Computed values

crystal  system  functional  remark  result
antipolar Pbca HfO2 (011) slab in vacuum (8 cation layers)  planes indexed using lattice constants 10.0, 5.2, 5.0 Å, after adsorption of 3 H2O on each face of the 72 Å² cell  one-shot HSE06 on r2SCAN+rVV10 orbitals and geometries  the same calculation in r2SCAN+rVV10 missed its lab check  surface energy σ (mean of both faces, relative to the crystal and free H2O at 0 K) 0.49 J m⁻²; binding energy per adsorbed H2O relative to the pristine film (negative for favorable binding) -1.925 eV
unsupported (010) nanosheet comprising 4 cationic layers of orthorhombic Pca21-ZrO2  polarization axis c, lattice free to relax in plane, areas based on the as-cleaved geometry, adsorbate-free  PBEsol on r2SCAN+rVV10 geometries  not checked against measurements  surface energy σ (mean of both faces) 1.67 J m⁻²; energy with respect to the bulk monoclinic (P21/c) phase 748.8 meV per cation; total energy of the corresponding bulk phase relative to the bulk m-phase (P21/c) 52.3 meV per cation; magnitude of the vacuum potential step across the slab 0.00 eV